DFT results

Within r2SCAN, Zr₃TiC₄ in R3̄m is found to have a V/N of 12.4 Å^3/atom.
CaMg₂Mn₂(CN₂)₅ in P1̄ was studied in r2SCAN+rVV10, where its DOS effective mass of electrons m_de equals 3.47 mₑ, its hole DOS mass equals 5.85 mₑ, its smallest vertical gap to the next band up among states near the conduction band edge equals 0.21 eV, its electron effective mass in the lightest direction equals 1.10 mₑ, its absolute CBM offset between spin channels equals 0.00 eV and its splitting between the lowest and next conduction bands at the conduction band minimum equals 0.36 eV.
Within HSE06, La₄O₅Te in I4̄m2 is found to have a theoretical minimum direct band gap of 2.20 eV and a theoretical SOC-corrected band gap of 1.90 eV.
Within r2SCAN, the (111) surface of Fe2Co4ZnAl in P4/mmm is found to have a γ_surf of 2.48 J m⁻².
Within r2SCAN+rVV10, the (001) surface of Cs2WS4 in Pnma (against: water) is found to have an ionization potential (semilocal DFT) of 5.20 eV and a semilocal EA of 2.78 eV.
Sr4Th3Sn2As8 in R-3m was studied in HSEsol, where its V/N equals 28.2 Å^3/atom.
Within r2SCAN, the (101) surface plane of CaRh₃Si₂ in Imma is found to have a work function of 4.39 eV.
Within PBEsol, LiCuO in I4/mmm is found to have a net magnetic moment μ of 0.00 μB/atom.